trigonal ordered Cd0.25Mg0.75S0.625Te0.375 (P3m1, #156), biaxial ε_∥ = -0.5%, (0001) plane
functional: HSE06
theoretical smallest direct gap: 1.346 eV
hole mass (harmonic mean over directions): 0.376 m_e
energy relative to the unstrained cell: 0.418 meV/atom
mean in-plane stress, positive in tension: -0.439 GPa

kawazulite (Bi2Te2Se), +1.5% [1-100] uniaxial strain, lateral dimensions fixed
functional: optB88-vdW
theoretical band gap: 0.2 eV
experiment: unstrained Bi2Te2Se (R-3m): band gap = 0.3 eV

trigonal Cd3SSe2 (P3m1, #156), +1.2% uniaxial deformation along [0001]
functional: PBE0@PBE
theoretical smallest direct gap: 2.128 eV

orthorhombic CuNbMo14 (Cmmm, #65), external pressure of 8 GPa
functional: r2SCAN
density of states within about 0.4 eV of the Fermi level: 0.616 states/eV per atom